{"compound": "I-42d SiO2(001), distorted by relaxation, on I4/mmm WSi2(001)", "method": "r2SCAN+rVV10", "remark": "an idealized interface; this method failed its lab check", "inverse interface capacitance with relaxed ions [m²/F]": 0.2, "added equivalent oxide thickness with relaxed ions [Å]": 0.1}
{"compound": "PbZrO3(001) (distorted by relaxation) on Rh(100)", "method": "r2SCAN+rVV10", "remark": "it rests on a soft mode; an idealized interface; this method failed its lab check", "inverse interface capacitance with relaxed ions [m²/F]": 0.4, "added equivalent oxide thickness with relaxed ions [Å]": 0.1}
{"compound": "La2Si2O7(001) on Ru(10-10)", "method": "r2SCAN+rVV10", "remark": "an idealized interface; this method failed its lab check", "inverse interface capacitance with relaxed ions [m²/F]": 1.9, "added equivalent oxide thickness with relaxed ions [Å]": 0.7}
{"compound": "MgAl2O4(100) on Pd(100)", "method": "r2SCAN+rVV10", "remark": "an idealized interface; this method failed its lab check", "inverse interface capacitance with relaxed ions [m²/F]": -1.4, "added equivalent oxide thickness with relaxed ions [Å]": -0.5}
{"compound": "rhombohedral Al2O3(0001) on Ta(111)", "method": "r2SCAN+rVV10", "remark": "an idealized interface; this method failed its lab check", "inverse interface capacitance with relaxed ions [m²/F]": 0.3, "added equivalent oxide thickness with relaxed ions [Å]": 0.1}
{"compound": "HfO2(010) (Pbca) on Cu(100)", "method": "r2SCAN+rVV10", "remark": "an idealized interface; this method failed its lab check", "inverse interface capacitance with relaxed ions [m²/F]": -0.7, "added equivalent oxide thickness with relaxed ions [Å]": -0.2}
{"compound": "LaOBr(001) on hexagonal Co(10-10)", "method": "r2SCAN+rVV10", "remark": "an idealized interface; this method failed its lab check", "inverse interface capacitance with relaxed ions [m²/F]": 0.5, "added equivalent oxide thickness with relaxed ions [Å]": 0.2}
{"compound": "Pmc21 ScAlN2(110) on Fm-3m Cu(110)", "method": "r2SCAN+rVV10", "remark": "an idealized interface; this method failed its lab check", "inverse interface capacitance with relaxed ions [m²/F]": 0.0, "added equivalent oxide thickness with relaxed ions [Å]": 0.0}